Calculated properties

Formula, Symmetry, Case, Method, Remark, Result
YAgS2, C2, -, LDA, doubtful: it includes the strain energy of another functional's geometry, formation enthalpy -1.40 eV atom⁻¹
BaS4Sn3, Pm, -, WC, -, calculated largest energy gap near the Fermi level 0.786 eV; calculated E_LUMO − E_HOMO 0.786 eV
CsSrF3, R-3c, "K substituting for Cs, 1 in 6", HSE, -, calculated largest energy gap near the Fermi level 8.309 eV; calculated E_LUMO − E_HOMO 8.309 eV
Mg5Ta3Zr, Imm2, -, HSEsol, -, density of states within about 0.4 eV of the Fermi energy 0.420 states/eV per atom; mixing energy relative to Mg5Zr4 and Mg5Ta4 in the I4/mmm structure 0.637 meV atom⁻¹
KOsF6 (potassium hexafluoroosmate(V)), R-3, "(11-20) surface plane, 7.5 Å film", r²SCAN, -, maximum spin magnetic moment on a single atom 2.285 Bohr magnetons
Co3Ga2Ge2 (100) surface, Immm, 7.8 Å film, HSE, -, density of states within about 0.2 eV of the Fermi energy 0.424 states/eV per atom
cubic GdNiSb, -, -, HSE, -, calculated largest energy gap near the Fermi level 0.363 eV; calculated E_LUMO − E_HOMO 0.363 eV; maximum spin magnetic moment on a single atom 6.918 Bohr magnetons
GaRuScZr, P4mm, -, r²SCAN, -, density of states within about 0.4 eV of the Fermi energy 0.358 states/eV per atom